{"formula": "CuC4N3", "sg": "Ima2", "xc": "r²SCAN+D3(BJ)", "remark": "doubtful: it relaxed to a cell whose proportions differ from the given one's by over 8%", "lowest q = 0 optical phonon frequency ν_opt (minus sign if imaginary) [1/cm]": 64.06}
{"formula": "Ca4Bi6O13", "sg": "Amm2", "xc": "r²SCAN", "lowest q = 0 optical phonon frequency ν_opt (minus sign if imaginary) [1/cm]": 44.19, "relative permittivity ε_r (electronic contribution, averaged over directions)": 4.985, "direction-averaged n(0)": 2.233}
{"formula": "In2AlGaTe6", "sg": "P1", "xc": "PBEsol", "lowest q = 0 optical phonon frequency ν_opt (minus sign if imaginary) [1/cm]": 29.40}
{"formula": "Ir2CuZn", "sg": "P4mm", "case": "+1.5% [100] uniaxial strain", "xc": "HSE06", "lowest q = 0 optical phonon frequency ν_opt (minus sign if imaginary) [1/cm]": 112.1}
{"formula": "CaSnC4N4S4", "sg": "C2", "case": "fixed CaPbC4N4S4 cell", "xc": "PET-OMAD-S (machine-learned potential)", "lowest q = 0 optical phonon frequency ν_opt (minus sign if imaginary) [1/cm]": 32.20}
{"formula": "1T-PdSe2", "case": "shear strain of +2.25% between the [0001] and [1-100] directions", "xc": "HSE06", "lowest q = 0 optical phonon frequency ν_opt (minus sign if imaginary) [1/cm]": 143.5}
{"formula": "In3GaSe4", "sg": "R3m", "xc": "rVV10", "lowest q = 0 optical phonon frequency ν_opt (minus sign if imaginary) [1/cm]": 18.63}
{"formula": "TaNi2Al", "sg": "Fm-3m", "xc": "MACE-MPA-0 (machine-learned potential)", "lowest q = 0 optical phonon frequency ν_opt (minus sign if imaginary) [1/cm]": 120.4}
{"formula": "HfNb3C2P2", "sg": "P3m1", "xc": "PBEsol", "lowest q = 0 optical phonon frequency ν_opt (minus sign if imaginary) [1/cm]": 114.0}
{"formula": "SiSe2", "sg": "Ibam", "case": "at 2 GPa", "xc": "SevenNet-l3i5+D3(BJ) (machine-learned potential)", "lowest q = 0 optical phonon frequency ν_opt (minus sign if imaginary) [1/cm]": 82.54}
{"formula": "LiLa2RuO6", "sg": "C2/m", "xc": "HSEsol", "remark": "not the ground state", "lowest q = 0 optical phonon frequency ν_opt (minus sign if imaginary) [1/cm]": 86.85}
{"formula": "L12 TiPt3", "sg": "Pm-3m", "case": "at 8 GPa", "xc": "r²SCAN", "lowest q = 0 optical phonon frequency ν_opt (minus sign if imaginary) [1/cm]": 109.7}
{"formula": "CdHg4SSeTe3", "sg": "Cm", "xc": "Stillinger-Weber (force field)", "lowest q = 0 optical phonon frequency ν_opt (minus sign if imaginary) [1/cm]": 35.83}
{"formula": "Pd9InSb2", "sg": "P-3m1", "case": "shear strain of +2.25% between the [0001] and [1-100] directions", "xc": "PBEsol", "lowest q = 0 optical phonon frequency ν_opt (minus sign if imaginary) [1/cm]": 28.00}
{"formula": "ecandrewsite (ZnTiO3)", "case": "(0001) plane strained biaxially by +1.2%", "xc": "r²SCAN+D3(BJ)-ATM", "lowest q = 0 optical phonon frequency ν_opt (minus sign if imaginary) [1/cm]": 136.5, "relative permittivity ε_r (electronic contribution, averaged over directions)": 5.351, "direction-averaged n(0)": 2.313, "Δn (n_e − n_o)": -0.249}
{"formula": "Y3Si2", "sg": "R-3m", "xc": "HSE06+D3(BJ)", "lowest q = 0 optical phonon frequency ν_opt (minus sign if imaginary) [1/cm]": 82.54}
{"formula": "K2Mg2Si2O7", "sg": "P-31m", "xc": "PBEsol", "lowest q = 0 optical phonon frequency ν_opt (minus sign if imaginary) [1/cm]": 128.3, "direction-averaged lattice contribution to the thermal conductivity at 300 K [W/mK]": 6.353, "lattice thermal conductivity κ_⊥ (normal to c) at 300 K [W/mK]": 5.470, "lattice contribution to the c-axis thermal conductivity at 300 K [W/mK]": 8.119, "average lattice thermal conductivity of the isotopically pure crystal at 300 K [W/mK]": 6.430}
{"formula": "Zn3Cd2In2S8", "sg": "F222", "case": "(001) plane strained biaxially by -3.6%", "xc": "HSE06", "lowest q = 0 optical phonon frequency ν_opt (minus sign if imaginary) [1/cm]": 38.88}
{"formula": "MgHgO2", "sg": "Pmmn", "xc": "PBEsol", "lowest q = 0 optical phonon frequency ν_opt (minus sign if imaginary) [1/cm]": 44.65}
{"formula": "CoTeI", "sg": "Pmmn", "case": "at 3 gigapascals", "xc": "rVV10", "lowest q = 0 optical phonon frequency ν_opt (minus sign if imaginary) [1/cm]": 52.74}
{"formula": "Rb2AsBr5", "sg": "I4mm", "xc": "r²SCAN", "lowest q = 0 optical phonon frequency ν_opt (minus sign if imaginary) [1/cm]": 21.06, "relative permittivity ε_r (electronic contribution, averaged over directions)": 3.265, "direction-averaged n(0)": 1.807, "Δn (n_e − n_o)": -0.200}
{"formula": "In3AlSbAs3", "sg": "Cm", "xc": "PET-OMat-S (machine-learned potential)", "lowest q = 0 optical phonon frequency ν_opt (minus sign if imaginary) [1/cm]": 37.42}
{"formula": "MgLiVO4", "sg": "Cmcm", "xc": "HSE06", "lowest q = 0 optical phonon frequency ν_opt (minus sign if imaginary) [1/cm]": 118.0}
{"formula": "zinc-blende SiGe", "case": "(110) plane strained biaxially by +1.2%", "xc": "PBEsol", "lowest q = 0 optical phonon frequency ν_opt (minus sign if imaginary) [1/cm]": 395.0, "direction-averaged lattice contribution to the thermal conductivity at 300 K [W/mK]": 105.4, "average lattice thermal conductivity of the isotopically pure crystal at 300 K [W/mK]": 147.1}